Calculated properties

## RbMnAs [P4/nmm]
r2SCAN+rVV10 results
elastic shear modulus: 18 GPa
Young's modulus: 45 GPa

## Mg3Mn2Al3 [P4/mmm]
r2SCAN results
bulk elastic modulus: 66 GPa

## ScSiBi4 [C2/m], no spin
r2SCAN+rVV10 results
calculated band-gap energy: 0.00 eV

## La3Hf4N3 [R-3m]
r2SCAN results
volume per atom: 19.1 Å³ per atom

## ScW [P4/nmm]
r2SCAN results
E_f: 0.06 eV per atom

## CaFeScO4 [P2_1/m]
r2SCAN+U results
net spin moment: 0.00 μ_B/atom

## Y2IrO5 [P-1]
r2SCAN results
E_f: -2.61 eV per atom

## V2Si3C3H2S4 [P3m1]
r2SCAN results
E_f: -0.55 eV per atom

## CrAl4C4 [P6_3/mmc]
r2SCAN results
elastic shear modulus: 111 GPa
Young's modulus: 274 GPa

## GaSi2Sb [R-3m]
r2SCAN+rVV10 results
calculated band-gap energy: 0.00 eV

## LiZn3Sc2S6 [P3m1]
r2SCAN+rVV10 results
elastic shear modulus: 37 GPa
Young's modulus: 95 GPa

## Cu2CrVO4 [P2/m]
r2SCAN results
bulk elastic modulus: 166 GPa